With r²SCAN, we obtain for a (1 1 0) slab of Ba2ZnTaO6 in Fm-3m, No. 225 a surface energy per unit area of 0.90 J/m2.

Calculations on a (1 1 0) slab of ordered Mg0.25Zn0.75S in P-43m, No. 215 with r²SCAN+rVV10 yield a surface energy per unit area of 0.70 J/m2.

Calculations on a (1 0 0) slab of ordered TiTe1.5S0.5 in Pm, No. 6 with r²SCAN+rVV10 yield a surface energy per unit area of 0.17 J/m2.

With r²SCAN, we obtain for a (1 1 2) slab of LuRh2B2 in I4/mmm, No. 139 a surface energy per unit area of 1.94 J/m2.

With r²SCAN+rVV10, we obtain for a (10-14) slab of NaSbSe2 in R-3m, No. 166 a surface energy per unit area of 0.31 J/m2.

With r²SCAN, we obtain for a (1 0 0) slab of Mn31ReN32 in Pm-3m, No. 221 a surface energy per unit area of 0.99 J/m2.

With r²SCAN, we obtain for a (1 0 2) slab of Ta3NbW2Re4 in I4/mmm, No. 139 a surface energy per unit area of 3.62 J/m2.

With r²SCAN, we obtain for a (0 0 1) slab of Ca2La2CuSb4S12 in P1, No. 1 a surface energy per unit area of 0.45 J/m2.

With r²SCAN, we obtain for a (0 0 1) slab of Zn13Ga2O16 in I4/mmm, No. 139 a surface energy per unit area of 0.84 J/m2.

With r²SCAN, we obtain for a (0 0 1) slab of BaThRe4Si4C2 in P4/mmm, No. 123 a surface energy per unit area of 0.78 J/m2.

Calculations on the (10-11) surface of Ni3Ga2GeSi3 in P3m1 (no spin) with r²SCAN yield a surface energy per unit area of 1.15 J/m2.

With r²SCAN, we obtain for the (211) surface of rock-salt LaO in Fm-3m a surface energy per unit area of 1.14 J/m2.

Calculations on a (02-21) slab of Li24BeZn7P4 in P3m1, No. 156 with r²SCAN yield a surface energy per unit area of 0.67 J/m2.

Calculations on a (1 0 1) slab of Th2GeSe in I41/amd, No. 141 with r²SCAN+rVV10 yield a surface energy per unit area of 1.26 J/m2.

With r²SCAN+rVV10, we obtain for a (1 1 0) slab of lithium gallium selenide in I-42d, No. 122 a surface energy per unit area of 0.56 J/m2.

Calculations on a (0001) slab of Ba2Pt3Ag8Cd6 in R-3m, No. 166 with r²SCAN yield a surface energy per unit area of 0.83 J/m2.

With r²SCAN, we obtain for a (1 -1 0) slab of SrMo4Re2Se8 in P-1, No. 2 a surface energy per unit area of 0.43 J/m2.

With r²SCAN, we obtain for a (10-10) slab of Mg3Pt in P63/mmc, No. 194 a surface energy per unit area of 1.00 J/m2.

Calculations on a (0 1 0) slab of Zn5In4As4Te5 in Cmc21, No. 36 with r²SCAN+rVV10 yield a surface energy per unit area of 0.40 J/m2.

Calculations on a (0 0 1) slab of Ta4HgBi2 in I4/mmm, No. 139 with r²SCAN yield a surface energy per unit area of 0.14 J/m2.

Calculations on the (011) surface of AsTe5 in Cmmm with r²SCAN+rVV10 yield a surface energy per unit area of 0.37 J/m2.

Calculations on the (001) surface of HfCu2 in I4/mmm with r²SCAN yield a surface energy per unit area of 2.08 J/m2.

Calculations on a (0 0 1) slab of Rb3AlO3 in P-1, No. 2 with r²SCAN yield a surface energy per unit area of 0.38 J/m2.

Calculations on a (01-18) slab of KSc2PaS4 in R-3m, No. 166 with r²SCAN yield a surface energy per unit area of 0.58 J/m2.